Within r2SCAN, KNa2CuO2 (space group I4mm) (remark: without LO-TO splitting) is found to have a highest Γ-point phonon frequency of 627 1/cm.

Within r2SCAN, orthorhombic Mg2OS (space group Pmmn, No. 59) is found to have a root-mean-square displacement of sulfur atoms along a at 298 K of 0.078 Å, an rms vibrational amplitude of S in the b direction at 298 K of 0.082 Å and a root-mean-square displacement of sulfur along the c axis at 298 K of 0.078 Å.

Within r2SCAN+U, hexagonal Mn3TiO8 (space group P6_3mc, No. 186) (temp. 600 K) is found to have a median phonon MFP for thermal transport of 45 nm, a median heat-carrier speed of 4.0 km/s and a median lifetime of heat-carrying phonons of 9.6 ps.

Within HSE06 with spin–orbit coupling, electron transport in perovskite CsCdF3 is found to have a 600 K Seebeck coefficient when doped to 1e+18 carriers per cubic centimeter of -472 uV/K, a 600 K Seebeck coefficient when doped to 1e+19 carriers per cubic centimeter of -277 uV/K and a 600 K Seebeck coefficient when doped to 1e+20 carriers per cubic centimeter of -108 uV/K.

Within r2SCAN+rVV10, tetragonal Ag2CdGeTe4 (space group I-4, No. 82) (temp. 300 K) is found to have a phononic part of the thermal conductivity of 0.84 W m⁻¹ K⁻¹, a κ_L (isotopically pure) of 0.84 W m⁻¹ K⁻¹, a lattice contribution to the thermal conductivity with 100 nm grains of 0.60 W m⁻¹ K⁻¹, a lattice thermal diffusivity α_L of 0.66 mm²/s, an isochoric volumetric heat capacity of 1.27 MJ/(m³ K) and a heat-capacity-weighted anharmonic linewidth-to-frequency ratio in percent of 5.4.

Within r2SCAN, triclinic ordered Hf0.75Zr0.25O2 (space group P-1, No. 2) is found to have a fixed-lattice el-ph contribution to dE_g/dT at 300 K of -0.48 meV/K, an electron-phonon zero-point renormalization of the band gap (fixed lattice) of -482 meV and a constant-volume vibrational band-gap renormalisation at 300 K of -554 meV.

Within r2SCAN+rVV10, monoclinic RbIn3S5 (space group P2/m, No. 10) (temp. 300 K) is found to have a median heat-carrier speed in the most thermally conductive direction of 1.5 km/s and a κ-weighted median phonon lifetime for transport along the most conductive direction of 2.0 ps.

Within r2SCAN, triclinic AuIn3O6 (space group P-1, No. 2) (temp. 600 K) is found to have a median phonon MFP for thermal transport of 20 nm, a median heat-carrier speed of 2.9 km/s and a median lifetime of heat-carrying phonons of 5.6 ps.

Within r2SCAN+rVV10 and r2SCAN, rhombohedral ordered Ga0.8Al0.2Sb (space group R3m, No. 160) is found to have an elastic constant C11 of 108 GPa, an elastic constant C12 of 33.6 GPa, an elastic constant C13 of 27.3 GPa, an elastic constant C33 of 114 GPa, an elastic constant C44 of 30.3 GPa and an elastic constant C14 of -9.1 GPa.

Electrons in Bi2SeS2 (space group R-3m) was studied in r2SCAN with spin–orbit coupling (remark: The undoped crystal's own electrons and holes change the coefficient by 10 μV/K or more up to 10¹⁸ per cm³ at 600 K and up to 10¹⁹ at 900 K, and the second set's often at heavier doping and lower temperature too. Those values hang on the gap, and on giving electrons and holes the same relaxation time. r2SCAN usually makes a gap too narrow. HSE06 gives these bands a gap of 0.62 eV), where its (PF/τ)_max (300 K) equals 2.9 ×10¹⁰ W/(m K² s), its (PF/τ)_max (600 K) equals 7.9 ×10¹⁰ W/(m K² s) and its (PF/τ)_max (900 K) equals 12 ×10¹⁰ W/(m K² s).

Electron transport in monoclinic BaSc2Si3O10 (space group P2_1/m, No. 11) was studied in r2SCAN with spin–orbit coupling (remark: The electrons are so heavy that they may hop rather than move in bands, which the calculation assumes), where its 300 K Seebeck coefficient when doped to 1e+18 carriers per cubic centimeter equals -808 uV/K, its 300 K Seebeck coefficient when doped to 1e+19 carriers per cubic centimeter equals -609 uV/K, its 300 K Seebeck coefficient when doped to 1e+20 carriers per cubic centimeter equals -411 uV/K and its 300 K Seebeck coefficient when doped to 1e+21 carriers per cubic centimeter equals -212 uV/K.

Within r2SCAN+U and HSE06, rhombohedral CoIn2SnO6 (space group R3, No. 146) is found to have an ω_LO,max of 651 1/cm.